DFT-HSE06 gives monoclinic ordered Hf0.5Ti0.5Se2 [P21/m] (P21/m order with 25% unlike pairs) (remark: doubtful: it includes the strain energy of another functional's geometry) a total energy with respect to the P21/m configuration with 50% unlike-atom pairs of -4.853 meV per atom.